DFT results

compound  symmetry  system  theory  remark  result
AlS  P6_3mc  Sb_S (site 1 of 4), 1 in every 24 substituted  r2SCAN+D3(BJ)  -  M_tot per cell 1 Bohr magnetons; largest local magnetic moment (spin contribution) 0.197 Bohr magnetons
MnFe2Al  Immm  Cd_Al, biaxial ε∥ = +0.75% in (100) ({110} in cubic indices), 1/8 substitution  optB88-vdW  doubtful  M_tot per cell 0.355 Bohr magnetons; largest local magnetic moment (spin contribution) 2.179 Bohr magnetons
cubic perovskite SrSiO3  -  Sb_Si, 1 in every 8 substituted  WC  doubtful  M_tot per cell 0.481 Bohr magnetons; largest local magnetic moment (spin contribution) 0.082 Bohr magnetons
ordered In0.8Ga0.2P  Cm  V_In⁰ (site 4 of 4), 30 atoms per supercell  RPBE  doubtful  M_tot per cell 1 Bohr magnetons
ordered GaTe0.25Se0.75  P3m1  Ga_Te⁰, 32 atoms per supercell  PBE+D3(BJ)  doubtful: the moment doesn't fit the electron count, so bands are partly filled on this k-mesh  M_tot per cell 0.894 Bohr magnetons; largest local magnetic moment (spin contribution) 0.069 Bohr magnetons
In6SbAs2P3  P31m  Pb_In (next to 1 As and 3 P), Pb doping level: 16.7%  DFT-LDA  doubtful  M_tot per cell 0.007 Bohr magnetons; largest local magnetic moment (spin contribution) 0.001 Bohr magnetons
ordered Mg0.375Zn0.625O  P3m1  V_Mg⁰ (site 2 of 3), 48 atoms per supercell  DFT (PBEsol)  doubtful: the moment doesn't fit the electron count, so bands are partly filled on this k-mesh  M_tot per cell 1.842 Bohr magnetons; largest local magnetic moment (spin contribution) 0.281 Bohr magnetons
S  P3121  Sb substituting for S, 1 in 27  vdW-DF-cx  -  M_tot per cell 1 Bohr magnetons; largest local magnetic moment (spin contribution) 0.716 Bohr magnetons